{"compound": "transition state for the gas-phase protolysis reaction W(CH3O)2F4 + CH3OH → W(CH3O)3F3 + HF", "system": "on the singlet surface", "method": "ωB97X-D3(BJ)", "distance between the H and F atoms of the bond being made [Å]": 1.08, "BO_Mayer(H–F) of the forming bond": 0.60}
{"compound": "entrance-channel complex of the gas-phase PtF6 + CH3OH → Pt(CH3O)F5 + HF protolysis", "system": "triplet multiplicity", "method": "ωB97X-D3(BJ)", "H–F distance (bond formed in the reaction) [Å]": 1.11, "H-F Mayer bond order (bond formed by the reaction)": 0.56}
{"compound": "the transition state of the gas-phase protolysis PtF6 + CH3C(O)OH → Pt(CH3C(O)O)F5 + HF", "system": "triplet path", "method": "ωB97X-D3(BJ)", "distance between the H and F atoms of the bond being made [Å]": 0.94, "BO_Mayer(H–F) of the forming bond": 0.91}
{"compound": "post-reaction complex of the gas-phase protolysis WOF3I + HI → WOF2I2 + HF", "system": "spin singlet", "method": "ωB97X-D3(BJ)", "H–F distance (bond formed in the reaction) [Å]": 0.94, "H-F Mayer bond order (bond formed by the reaction)": 0.89}
{"compound": "entrance-channel complex of the gas-phase AlF3 + CH3SH → Al(CH3S)F2 + HF protolysis", "system": "spin singlet", "method": "ωB97X-D3(BJ)", "H–F distance (bond formed in the reaction) [Å]": 3.05, "H-F Mayer bond order (bond formed by the reaction)": 0.00}